DFT results

Q: What does DFT (LDA) give for polar Pca2₁ HfO2 containing Ba on 3.12% of cation sites together with compensating O-site vacancies on 1.56% of O sites ((001) film at -3% biaxial strain, one quasi-random Hf31BaO63 cell, lowest unconstrained path found for polarization reversal in 32 formula units) (remark: not checked against measurements; the path passes a structure below both polar states)?
A: The switching barrier Eb is 32.5 meV per formula unit.

Q: What does r2SCAN + T-matrix and Boltzmann transport give for a manganese substitutional in cubic diamond (C) (charge -1, no free-carrier scattering, 1e20 defects/cm³) (remark: this method missed its lab check on dopants that give free carriers)?
A: The lattice thermal conductivity κL at 300 K for a boundary mean free path of 20 nm is 62.1 W m-1 K-1, the lattice thermal conductivity κL at 300 K for a boundary mean free path of 100 nm is 164 W m-1 K-1 and the lattice thermal conductivity κL at 300 K for a boundary mean free path of 1000 nm is 315 W m-1 K-1.

Q: What does PBE0-D3(BJ)/SMD//B3LYP-D4 with no outer waters give for [Sr(H2O)9]^2+ + NH3 <=> [Sr(NH3)(H2O)8]^2+ + H2O (aqueous) (remark: the same calculation in ωB97M-V/SMD missed its lab check; the method's mean absolute error on like measurements is 8.8 log units)?
A: The log10 of the stability constant at 25 °C is -0.6.

Q: What does HSE06-D3(BJ)//r2SCAN+rVV10 with a CCSD(T) cluster correction give for the reaction O-H* + O-MoCl4* → (O)2MoCl3* + HCl (later ligand exchange; following O-H* + MoCl5 → O-MoCl4* + HCl; the grafted Mo is bonded to one O and one OH of the surface) on non-crystalline SiO2 with 4.1 surface OH per nm² (1.45 nm² cell) (remark: not checked against measurements; one patch of a glass that a learned potential made)?
A: The energy of reaction to the separated products is 0.84 eV, the ΔEr to the adsorbed product state, prior to desorption is 0.63 eV and the energy of desorption of the gaseous product is 0.21 eV.

Q: What does HSE06-D3(BJ)//r2SCAN+rVV10 give for the reaction [C2H3O2]* + HfCl4 → Cl* + [C2H3O2]HfCl3 at a full inhibitor layer of acetic acid (bound by AcOH + OH* → C2H3O2* + H2O; 3.4 per nm²), less one molecule per cell, on a-WO3 with 4.1 OH/nm² (W native oxide model) (1.46 nm² cell) (remark: not checked against measurements; a structure isn't fully relaxed; from a constrained structure, not a true saddle; one patch of a glass that a learned potential made)?
A: The activation barrier from the adsorbed state is 1.43 eV.

Q: What does LAK on r2SCAN geometries give for Si3Ge (space group P-4m2) in which Al replaces 2.08% of the Si atoms (7.5×10²⁰ cm⁻³) (ordered alloy, periodic array of neutral dopants, site beside 2 Si and 2 Ge, at the undoped r2SCAN lattice, site symmetry mm2, no spin-orbit coupling) (remark: not checked against measurements; another form is close in energy, and other methods may prefer it)?
A: The EV(doped) − EV(undoped) with the host cores aligned is 0.110 eV, the unfolded spectral weight of the valence band maximum is 96 %, the Al contribution to the valence band maximum is 2.4 %, the CBM shift upon doping, with host-core alignment is 0.055 eV, the Bloch character retained by the conduction band edge is 98 % and the aluminum character of the conduction band edge is 0.8 %.

Q: What does DFT-HSE06 give for the boron–vacancy complex (BSi–VN) in β-silicon nitride (charge -1, spin 1/2, on the N site with 3 Si at a mean 1.73 Å, about Cs symmetry, nucleus: Si with 3 N at 1.81 to 1.83 Å, with the most spin, mean of 2 alike) (remark: this charge is never the stable one; the isotropic part lacks core polarization)?
A: The weakest principal silicon-29 hyperfine coupling is -937 MHz, the intermediate-magnitude principal value of the ²⁹Si hyperfine tensor is -945 MHz and the largest-magnitude principal value of the ²⁹Si hyperfine tensor is -1028 MHz.

Q: What does rev-vdW-DF2//r2SCAN+rVV10 give for the reaction Zn* + NH3(g) → Zn(NH3)* at a top Zn atom (originally bonded to 5 F) on ZnF2(110) (1.65 nm² cell) (remark: not checked against measurements)?
A: The ΔE_uptake of the ligand is -1.49 eV.

Task: estimate the DFT (LDA) result for tetragonal (P42/nmc) ZrO2 with Ce on 6.25% of the cation sites (clamped to the polar phase's (111) plane at +3% biaxial strain, in its own lowest orientation, one quasi-random Zr30Ce2O64 cell) (remark: not checked against measurements; the tetragonal cell is distorted, and is tetragonal only on average).
Answer: mean electronic dielectric constant 5.65

Q: What does DD-r2SCAN give for gold replacing gallium (AuGa) in IGZO (InGaZnO4) (P2/m) (with its cations ordered, in its lowest form at each charge) (remark: the supercell may bias an open shell's anisotropy; not checked against measurements)?
A: The minimum eigenvalue of the elastic dipole tensor P(q = +1), electron chemical potential at the VBM (positive for a defect that expands the host) is 6.7 eV, the intermediate principal value of the force dipole tensor (elastic dipole, positive for dilation of the crystal) in the +1 charge state, EF at the valence band top is 12.2 eV and the largest principal value of the elastic dipole tensor in charge state +1 with the Fermi level at the VBM (positive for lattice expansion) is 14.5 eV.

Task: estimate the ωB97M-V//r2SCAN+rVV10 result for CO adsorbed on hydroxylated rutile SnO2(110), with 4.7 terminal OH and 4.7 bridging OH per nm² (coverage 0.78 per nm², intact) (remark: not checked against measurements; depends on the slab's thickness).
Answer: E_ads (negative for stable adsorption) -0.19 eV

Q: What does DFT-r2SCAN give for C on Al's site next to Mg on Al's site in α-Al2O3 (R-3c) (charge 0)?
A: The Bader effective charge of an individual Al atom at a distance of 4.0 Å from the defect center is 2.52 e and the Bader effective charge of an individual Al atom at a distance of 4.2 Å from the defect center is 2.51 e.

Q: What does ωB97M-V//ωB97X-D3(BJ) give for the gas-phase dissociation Ti(OiPr)2⁻ → Ti(OiPr) + OiPr⁻ (remark: not checked against measurements; a ground state's spin is unsure)?
A: The fragmentation energy at 0 K is 3.88 eV.

Q: What does ωB97M-V//ωB97X-D3(BJ) give for gaseous CH2 (name: methylene)?
A: The C 2p AO contribution to the ionized MO (vertical ionization) is 98 % and the RMS radius of the orbital vacated by vertical ionization is 1.1 angstrom.

Task: estimate the optB88-vdW//rev-vdW-DF2 result for the reaction dmpd* + O* → CH3C(CH)CHC(CH2)CH3* + OH* on Ru(0001) (dmpd: 2,4-dimethylpentadienyl) (remark: not checked against measurements).
Answer: reaction energy relative to isolated adsorbed species, without coadsorbate interactions 0.29 eV

Task: estimate the r2SCAN+rVV10//rev-vdW-DF2 result for adsorbed NH3 on Mo(110) with preadsorbed C6H6 at 1.7 per nm² (1.75 nm² cell) (remark: the same calculation in rev-vdW-DF2 missed its lab check on clean surfaces; the clean surface's cell may differ in width).
Answer: change in adsorbate binding energy from the clean surface (positive = weakened, negative = strengthened) 0.30 eV

Task: estimate the B2GP-PLYP-D3(BJ)//ωB97X-D3(BJ) result for the gas-phase ion-pair dissociation e⁻ + RuCl2Br → RuCl2⁺ + Br⁻ + e⁻ (remark: not checked against measurements).
Answer: thermochemical threshold at 0 K 8.41 eV

Task: estimate the B2GP-PLYP-D3(BJ)//ωB97X-D3(BJ) result for the gas-phase dissociative electron attachment e⁻ + WCpH2 → WH2⁻ + Cp (remark: not checked against measurements; a ground state's spin is unsure).
Answer: thermochemical threshold at 0 K 3.84 eV

Q: What does RPBE on r2SCAN geometries give for tungsten replacing aluminum (WAl) in scandium trialuminide (Al3Sc) (Pm-3m) (rich limits set by the pure elements or spontaneous vacancies, ignoring other compounds) (remark: not checked against measurements)?
A: The dissolution energy of W from bulk W (Al-rich) is 1.22 eV and the dissolution energy of W from bulk W (Sc-rich) is 0.64 eV.

Task: estimate the optB88-vdW//rev-vdW-DF2 result for the Si-terminated C49-TiSi2(021) slab (cell edges a < c < b) with adsorbed Ti(CH2) (remark: the same calculation in rev-vdW-DF2 missed its lab check).
Answer: E_form (ref. Ti(s), CH4(g), H2(g)) 0.20 eV

Task: estimate the HSE06 on r2SCAN geometries result for an In atom (bonded to 6 O; 3.86 Å from the defect) at interstitial H (charge -1; as H on metal; nearest metals In at 1.9 Å, In at 2.0 Å, Zn at 2.5 Å, Ga at 2.7 Å and Zn at 3.1 Å) in amorphous oxide with a metal composition of In:Ga:Zn = 2:2:1 (remark: such values missed their lab check, which had only other elements; a learned potential made the glass; usually not the lowest form at this charge; includes a lasting rearrangement of the glass).
Answer: ¹¹⁵In quadrupole coupling C_Q (eQV_zz/h) -181 MHz

Q: What does DD-r2SCAN + one-dimensional multiphonon theory with HSE06 coupling give for the lanthanum–hydrogen complex (La(Hf)–H(i)) in monoclinic hafnium oxide (net spin 1 μB at charge -1 and 0 μB at charge -2, in a metastable form at charge -1) (remark: one charge is never the lowest (negative U); depends on where the coupling is taken; such values missed their lab check badly, and real capture can be far faster)?
A: The direct multiphonon electron capture cross-section at 300 K, charge state -1 is 1.1e-20 cm².

Task: estimate the B2GP-PLYP-D3(BJ)//ωB97X-D3(BJ) result for O⁺ fragment ion production via e⁻ + AsOBr → AsBr + O⁺ + 2e⁻ in the gas phase (remark: not checked against measurements).
Answer: thermochemical threshold at 0 K 18.78 eV

Q: What does DFT-HSE06 give for Mo-site Rh in free-standing 2H-MoSe2 single layer?
A: The preferred charge state when the Fermi level lies at the middle of the band gap is 0.00 e, the largest stable q (signed) is 1 e and the smallest stable q (signed) is -1 e.

Q: What does rev-vdW-DF2 give for gaseous Ag(C8H23Si3)(C11H20N2) (C8H23Si3 has SMILES CC[Si-]([Si](C)(C)C)[Si](C)(C)C, C11H20N2 has SMILES CC(C)(C)n1[c-][n+](C(C)(C)C)cc1) (from the crystal with space group P-1, 2 formula units per primitive cell)?
A: The μ is 9.31 D, the lowest harmonic wavenumber is 7 cm⁻¹, the average Ag–C bond length is 2.157 angstrom and the average Ag–Si bond length is 2.402 angstrom.

Q: What does rev-vdW-DF2 give for the band of the antisymmetric C-H stretch of CH3 bonded to Al (4 modes per cell) at the reacting site after the step Si-H* + AlMe3 → Si-AlMe2* + CH4 on H-terminated Si(100)-(2×1) (one H per dimer atom) (1.2 nm² cell) (remark: not checked against measurements; the product may have lower forms)?
A: The out-of-plane IR intensity per cell is 11 km/mol.

Q: What does DFT-r2SCAN give for the Al vacancy on Al/Cu-terminated D513 Cu2Al3(11-20) (ideal cut) (remark: this method missed its lab check on pure metals' adatoms; this ideal face wouldn't be stable in equilibrium)?
A: The migration energy along [001] is 0.85 eV, the diffusion activation energy parallel to [001], including the defect formation energy, for the stoichiometric crystal at 300 °C is 1.70 eV, the diffusion barrier Em perpendicular to [001] is 1.03 eV and the total activation energy of diffusion (E_form + E_mig), direction perpendicular to [001], stoichiometric crystal at 300 °C is 1.87 eV.

Task: estimate the r2SCAN+rVV10 result for the W/o-Hf0.5Zr0.5O2/W stack in short circuit ((001)-oriented Pca2_1 film, (110)-oriented metal) (8 cation planes thick, ordered alloy, bcc W strained to fit the film, abrupt single-domain model, polarization counted from cubic fluorite, with 1/2 O removed for each outermost cation at its top interface, polarized away from the top interface, planes counted from the interface that the polarization points away from) (remark: not checked against measurements).
Answer: avg. cation Bader charge, cation plane no. 1 2.32 e, avg. cation Bader charge, cation plane no. 2 2.67 e, avg. cation Bader charge, cation plane no. 3 2.67 e, avg. cation Bader charge, cation plane no. 4 2.67 e, avg. cation Bader charge, cation plane no. 5 2.67 e and avg. cation Bader charge, cation plane no. 6 2.67 e

Task: estimate the r2SCAN+rVV10 result for a surface N atom (bonded to 4 Al; 0.1 Å below the adsorbate-free surface's top heavy atom) beside reacted NF3 (split into N (on N) and 3 × F (on Al)) on clean (10-10)-oriented AlN surface (coverage 1.08 per nm²) (remark: other products may be lower).
Answer: shortest N–Al bond 1.86 angstrom and distance from N to its farthest bonded Al neighbor 1.90 angstrom

Q: What does DFT-HSE06 give for the carbon–vacancy complex (CN–VN) in sinoite (disilicon dinitride oxide) (charge -1, spin 1/2, about C1 symmetry, nucleus: N with 3 Si at 1.70 to 1.75 Å, 1.75 Å from the atom with the most spin)?
A: The ¹⁴N Fermi contact hyperfine constant is 25.9 MHz, the ¹⁴N anisotropic hyperfine constant b (A∥ = a + 2b) is 2.33 MHz, the quadrupolar coupling constant CQ for nitrogen-14 is -2.24 MHz, the EFG asymmetry parameter η is 0.09, the net unpaired spin inside the atomic Voronoi polyhedron is 0.051 electrons and the atomic s spin population ρs (PAW sphere) is 0.009 electrons.

Task: estimate the PBEsol on r2SCAN+rVV10 geometries result for a (001)-oriented ferroelectric KNbO3 film (P4mm) sandwiched between short-circuited ruthenium-terminated RuAl(001) electrodes (17 cation planes thick, ending in NbO2, CsCl-type RuAl strained to fit the film, abrupt single-domain model) (remark: not checked against measurements; the electrode is strained by up to 5.8%; sensitive to the k-mesh; carriers spilled into the film in r2SCAN+rVV10, so barriers and fields reflect a pinned band edge, not the interface).
Answer: out-of-plane electric field in the film (negative when opposite to the polarization) -2.3 MV/cm

Q: What does a collision-limit estimate on PBE0-D3(BJ) give for the gas-phase reaction Zr(CF3)Cl3 → ZrCl3 + CF3 (remark: not checked against measurements)?
A: The log₁₀ of the upper-bound high-pressure-limit rate coefficient in s⁻¹ at 200 °C is -9.4, the log₁₀ of the upper-bound high-pressure-limit rate coefficient in s⁻¹ at 300 °C is -4.5 and the log₁₀ of the upper-bound high-pressure-limit rate coefficient in s⁻¹ at 400 °C is -1.0.